First-principles data

PBEsol (partly with r2SCAN force constants) + T-matrix and Boltzmann transport predicts that Er replacing Ga (Er_{Ga}) in beta-Ga2O3 [C2/m, No. 12] (octahedral Ga site, neutral, 1e20 defects/cm³) (remark: the same calculation in r2SCAN missed its lab check) has an avg. phonon-defect scattering rate (ΔIFC only, f = 1.5 THz) of 2.1 ns⁻¹, an avg. phonon-defect scattering rate (ΔIFC only, f = 2 THz) of 14 ns⁻¹, an avg. phonon-defect scattering rate (ΔIFC only, f = 3 THz) of 62 ns⁻¹, an avg. phonon-defect scattering rate (ΔIFC only, f = 4 THz) of 54 ns⁻¹ and an avg. phonon-defect scattering rate (ΔIFC only, f = 6 THz) of 37 ns⁻¹.
r2SCAN + T-matrix and Boltzmann transport gives Mg replacing C (Mg_{C}) in 4H-SiC (4H polytype, quasi-cubic (k) C site, neutral, Mg relaxed off the site, like an interstitial beside a vacancy, 1e20 defects/cm³) (remark: this method missed its lab check) an avg. phonon-defect scattering rate (ΔIFC only, f = 2 THz) of 0.59 ns⁻¹, an avg. phonon-defect scattering rate (ΔIFC only, f = 3 THz) of 3.7 ns⁻¹, an avg. phonon-defect scattering rate (ΔIFC only, f = 4 THz) of 17 ns⁻¹, an avg. phonon-defect scattering rate (ΔIFC only, f = 6 THz) of 240 ns⁻¹, an avg. phonon-defect scattering rate (ΔIFC only, f = 8 THz) of 210 ns⁻¹ and an avg. phonon-defect scattering rate (ΔIFC only, f = 12 THz) of 230 ns⁻¹.
r2SCAN + T-matrix and Boltzmann transport predicts that La replacing In (La_{In}) in cubic InP [F-43m, No. 216] (neutral, 1e20 defects/cm³) (remark: this method missed its lab check) has an avg. phonon-defect scattering rate (ΔIFC only, f = 0.5 THz) of 0.34 ns⁻¹, an avg. phonon-defect scattering rate (ΔIFC only, f = 1 THz) of 19 ns⁻¹, an avg. phonon-defect scattering rate (ΔIFC only, f = 1.5 THz) of 110 ns⁻¹, an avg. phonon-defect scattering rate (ΔIFC only, f = 2 THz) of 56 ns⁻¹ and an avg. phonon-defect scattering rate (ΔIFC only, f = 3 THz) of 25 ns⁻¹.
PBEsol (partly with r2SCAN force constants) + T-matrix and Boltzmann transport gives a Zn interstitial defect (Zn_{i}) in Si-I (charge +1, 1 unpaired electron, no free-carrier scattering, 1e20 defects/cm³) (remark: the same calculation in r2SCAN missed its lab check on dopants that give free carriers; leaves out scattering by the defect's spin or reorientation) an avg. phonon-defect scattering rate (ΔIFC only, f = 1 THz) of 0.019 ns⁻¹, an avg. phonon-defect scattering rate (ΔIFC only, f = 1.5 THz) of 0.11 ns⁻¹, an avg. phonon-defect scattering rate (ΔIFC only, f = 2 THz) of 0.44 ns⁻¹, an avg. phonon-defect scattering rate (ΔIFC only, f = 3 THz) of 32 ns⁻¹, an avg. phonon-defect scattering rate (ΔIFC only, f = 4 THz) of 29 ns⁻¹ and an avg. phonon-defect scattering rate (ΔIFC only, f = 6 THz) of 45 ns⁻¹.
r2SCAN + T-matrix and Boltzmann transport gives Cr replacing B (Cr_{B}) in cubic BAs [F-43m, No. 216] (neutral, 3 unpaired electrons, 1e20 defects/cm³) (remark: this method missed its lab check; leaves out scattering by the defect's spin or reorientation; rough, as an atom is too loosely held to be harmonic) an avg. phonon-defect scattering rate (ΔIFC only, f = 1.5 THz) of 100 ns⁻¹, an avg. phonon-defect scattering rate (ΔIFC only, f = 2 THz) of 51 ns⁻¹, an avg. phonon-defect scattering rate (ΔIFC only, f = 3 THz) of 42 ns⁻¹, an avg. phonon-defect scattering rate (ΔIFC only, f = 4 THz) of 150 ns⁻¹, an avg. phonon-defect scattering rate (ΔIFC only, f = 6 THz) of 86 ns⁻¹ and an avg. phonon-defect scattering rate (ΔIFC only, f = 8 THz) of 73 ns⁻¹.
PBEsol (partly with r2SCAN force constants) + T-matrix and Boltzmann transport gives Sn on Al's site in wurtzite AlN [P63mc] (charge -1, no free-carrier scattering, 1e20 defects/cm³) (remark: the same calculation in r2SCAN missed its lab check on dopants that give free carriers; the defect's scattering is probably a little low) an avg. phonon-defect scattering rate (ΔIFC only, f = 2 THz) of 6.1 ns⁻¹, an avg. phonon-defect scattering rate (ΔIFC only, f = 3 THz) of 150 ns⁻¹, an avg. phonon-defect scattering rate (ΔIFC only, f = 4 THz) of 240 ns⁻¹, an avg. phonon-defect scattering rate (ΔIFC only, f = 6 THz) of 92 ns⁻¹, an avg. phonon-defect scattering rate (ΔIFC only, f = 8 THz) of 120 ns⁻¹ and an avg. phonon-defect scattering rate (ΔIFC only, f = 12 THz) of 110 ns⁻¹.
r2SCAN + T-matrix and Boltzmann transport gives Hf on a lattice site (Hf_{C}) in C [Fd-3m, No. 227] (neutral, 1e20 defects/cm³) (remark: this method missed its lab check) an avg. phonon-defect scattering rate (ΔIFC only, f = 4 THz) of 0.48 ns⁻¹, an avg. phonon-defect scattering rate (ΔIFC only, f = 6 THz) of 2.6 ns⁻¹, an avg. phonon-defect scattering rate (ΔIFC only, f = 8 THz) of 9.9 ns⁻¹, an avg. phonon-defect scattering rate (ΔIFC only, f = 12 THz) of 120 ns⁻¹, an avg. phonon-defect scattering rate (ΔIFC only, f = 16 THz) of 200 ns⁻¹ and an avg. phonon-defect scattering rate (ΔIFC only, f = 24 THz) of 140 ns⁻¹.
PBEsol (partly with r2SCAN force constants) + T-matrix and Boltzmann transport gives a Fe interstitial defect (Fe_{i}) in ZB GaAs (charge +1, 3 unpaired electrons, no free-carrier scattering, 1e20 defects/cm³) (remark: the same calculation in r2SCAN missed its lab check on dopants that give free carriers; the defect's scattering is probably a little low; leaves out scattering by the defect's spin or reorientation; rough, as an atom is too loosely held to be harmonic; sensitive to a small gap between the defect's levels) an avg. phonon-defect scattering rate (ΔIFC only, f = 0.5 THz) of 0.70 ns⁻¹, an avg. phonon-defect scattering rate (ΔIFC only, f = 1 THz) of 140 ns⁻¹, an avg. phonon-defect scattering rate (ΔIFC only, f = 1.5 THz) of 34 ns⁻¹, an avg. phonon-defect scattering rate (ΔIFC only, f = 2 THz) of 51 ns⁻¹, an avg. phonon-defect scattering rate (ΔIFC only, f = 3 THz) of 44 ns⁻¹ and an avg. phonon-defect scattering rate (ΔIFC only, f = 4 THz) of 47 ns⁻¹.
PBEsol (partly with r2SCAN force constants) + T-matrix and Boltzmann transport predicts that Si replacing N (Si_{N}) in zinc blende BN (charge +2, 3 unpaired electrons, no free-carrier scattering, 1e20 defects/cm³) (remark: the same calculation in r2SCAN missed its lab check on dopants that give free carriers; the defect's scattering is probably a little low; leaves out scattering by the defect's spin or reorientation; from a small supercell, whose images affect the defect strongly) has an avg. phonon-defect scattering rate (ΔIFC only, f = 3 THz) of 0.12 ns⁻¹, an avg. phonon-defect scattering rate (ΔIFC only, f = 4 THz) of 0.39 ns⁻¹, an avg. phonon-defect scattering rate (ΔIFC only, f = 6 THz) of 2.1 ns⁻¹, an avg. phonon-defect scattering rate (ΔIFC only, f = 8 THz) of 7.5 ns⁻¹, an avg. phonon-defect scattering rate (ΔIFC only, f = 12 THz) of 170 ns⁻¹ and an avg. phonon-defect scattering rate (ΔIFC only, f = 16 THz) of 150 ns⁻¹.
HSE06 (partly with r2SCAN force constants) + T-matrix and Boltzmann transport gives S replacing O (S_{O}) in sapphire (Al2O3) (neutral, 1e20 defects/cm³) (remark: the same calculation in r2SCAN missed its lab check) an avg. phonon-defect scattering rate (ΔIFC only, f = 2 THz) of 0.31 ns⁻¹, an avg. phonon-defect scattering rate (ΔIFC only, f = 3 THz) of 1.7 ns⁻¹, an avg. phonon-defect scattering rate (ΔIFC only, f = 4 THz) of 6.3 ns⁻¹, an avg. phonon-defect scattering rate (ΔIFC only, f = 6 THz) of 97 ns⁻¹, an avg. phonon-defect scattering rate (ΔIFC only, f = 8 THz) of 130 ns⁻¹ and an avg. phonon-defect scattering rate (ΔIFC only, f = 12 THz) of 170 ns⁻¹.
r2SCAN + T-matrix and Boltzmann transport gives P replacing Hf (P_{Hf}) in baddeleyite-type HfO2 (charge -1, P relaxed off the site, no free-carrier scattering, 1e20 defects/cm³) (remark: this method missed its lab check on dopants that give free carriers; the defect's scattering is probably a little low; the host's anharmonic force constants fit less well than usual) an avg. phonon-defect scattering rate (ΔIFC only, f = 1.5 THz) of 3.4 ns⁻¹, an avg. phonon-defect scattering rate (ΔIFC only, f = 2 THz) of 15 ns⁻¹, an avg. phonon-defect scattering rate (ΔIFC only, f = 3 THz) of 66 ns⁻¹, an avg. phonon-defect scattering rate (ΔIFC only, f = 4 THz) of 71 ns⁻¹, an avg. phonon-defect scattering rate (ΔIFC only, f = 6 THz) of 81 ns⁻¹ and an avg. phonon-defect scattering rate (ΔIFC only, f = 8 THz) of 100 ns⁻¹.
r2SCAN + T-matrix and Boltzmann transport predicts that Ta replacing Zn (Ta_{Zn}) in wurtzite ZnO (charge +3, no free-carrier scattering, 1e20 defects/cm³) (remark: this method missed its lab check on dopants that give free carriers; the defect's scattering is probably a little low; the longest shear waves are probably too slow) has an avg. phonon-defect scattering rate (ΔIFC only, f = 0.5 THz) of 1.7 ns⁻¹ and an avg. phonon-defect scattering rate (ΔIFC only, f = 1 THz) of 23 ns⁻¹.
r2SCAN + T-matrix and Boltzmann transport gives Pt replacing Ge (Pt_{Ge}) in zinc blende GeSi (ordered model, neutral, 1e20 defects/cm³) (remark: this method missed its lab check; rough, as its electronic state depends on the k-points; the real, disordered material conducts heat much less well; rough, as an atom is too loosely held to be harmonic) an avg. phonon-defect scattering rate (ΔIFC only, f = 0.5 THz) of 31 ns⁻¹, an avg. phonon-defect scattering rate (ΔIFC only, f = 1 THz) of 150 ns⁻¹, an avg. phonon-defect scattering rate (ΔIFC only, f = 1.5 THz) of 51 ns⁻¹, an avg. phonon-defect scattering rate (ΔIFC only, f = 2 THz) of 38 ns⁻¹, an avg. phonon-defect scattering rate (ΔIFC only, f = 3 THz) of 60 ns⁻¹ and an avg. phonon-defect scattering rate (ΔIFC only, f = 4 THz) of 71 ns⁻¹.
HSE06 (partly with r2SCAN force constants) + T-matrix and Boltzmann transport predicts that La on Zn's site in ZnInGaO4 [R3m] (ordered model, charge +1, no free-carrier scattering, 1e20 defects/cm³) (remark: the same calculation in r2SCAN missed its lab check on dopants that give free carriers; the defect's scattering is probably a little low; the real, disordered material conducts heat much less well) has an avg. phonon-defect scattering rate (ΔIFC only, f = 0.5 THz) of 0.17 ns⁻¹, an avg. phonon-defect scattering rate (ΔIFC only, f = 1 THz) of 2.8 ns⁻¹, an avg. phonon-defect scattering rate (ΔIFC only, f = 1.5 THz) of 29 ns⁻¹, an avg. phonon-defect scattering rate (ΔIFC only, f = 2 THz) of 110 ns⁻¹, an avg. phonon-defect scattering rate (ΔIFC only, f = 3 THz) of 74 ns⁻¹ and an avg. phonon-defect scattering rate (ΔIFC only, f = 4 THz) of 43 ns⁻¹.
HSE06 (partly with r2SCAN force constants) + T-matrix and Boltzmann transport gives Er on In's site in c-In2O3 (C2-symmetric In site, neutral, 1e20 defects/cm³) (remark: the same calculation in r2SCAN missed its lab check) an avg. phonon-defect scattering rate (ΔIFC only, f = 0.5 THz) of 0.0022 ns⁻¹, an avg. phonon-defect scattering rate (ΔIFC only, f = 1 THz) of 0.032 ns⁻¹, an avg. phonon-defect scattering rate (ΔIFC only, f = 1.5 THz) of 0.16 ns⁻¹, an avg. phonon-defect scattering rate (ΔIFC only, f = 2 THz) of 0.54 ns⁻¹, an avg. phonon-defect scattering rate (ΔIFC only, f = 3 THz) of 3.6 ns⁻¹ and an avg. phonon-defect scattering rate (ΔIFC only, f = 4 THz) of 4.5 ns⁻¹.
HSE06 (partly with r2SCAN force constants) + T-matrix and Boltzmann transport gives Be replacing Si (Be_{Si}) in β-Si3N4 (charge -2, no free-carrier scattering, 1e20 defects/cm³) (remark: the same calculation in r2SCAN missed its lab check on dopants that give free carriers; the defect's scattering is probably a little low; the change in the bonds probably reaches beyond the atoms calculated; this method makes the pure crystal's conductivity far too high) an avg. phonon-defect scattering rate (ΔIFC only, f = 2 THz) of 0.091 ns⁻¹, an avg. phonon-defect scattering rate (ΔIFC only, f = 3 THz) of 1.1 ns⁻¹, an avg. phonon-defect scattering rate (ΔIFC only, f = 4 THz) of 1.8 ns⁻¹, an avg. phonon-defect scattering rate (ΔIFC only, f = 6 THz) of 25 ns⁻¹, an avg. phonon-defect scattering rate (ΔIFC only, f = 8 THz) of 61 ns⁻¹ and an avg. phonon-defect scattering rate (ΔIFC only, f = 12 THz) of 110 ns⁻¹.